Computed values

Si: the Si(001) surface with 3 O added, structure 5391d0; DFT-r2SCAN; E_rel (start = 0): -5.32 eV
HfO2: polar orthorhombic HfO2 with 1 C and 3 Si added, and 3 Hf removed, structure 9a39f1; DFT-r2SCAN; E_rel (start = 0): -0.29 eV